According to SevenNet-l3i5 (machine-learned potential), Mg2GeO4 [P-3m1, #164] has a ΔE_f of -2.29 eV per atom.
According to HSE, Na3AgBr3I [Pm-3m, #221] has a ΔE_f of -1.35 eV per atom.
At the HSE level, In3PBi2 [P3m1, #156] (remark: doubtful: it includes the strain energy of another functional's geometry) shows a ΔE_f of -0.07 eV per atom.
According to r2SCAN+rVV10, CaYIr2 [P4/mmm, #123] has a ΔE_f of -0.50 eV per atom.
According to r²SCAN, Ir3Ge [I4/mcm, #140] has a ΔE_f of -0.09 eV per atom.
At the PET-OMat-S (machine-learned potential) level, LiIn5 [P4/mmm] shows a ΔE_f of -0.09 eV per atom.
At the GGA-PBEsol level, HfTiSi2O8 [I-4m2, #119] shows a ΔE_f of -3.05 eV per atom.
At the HSE level, InPt2Si2 [C2/m, #12] shows a ΔE_f of -0.60 eV per atom.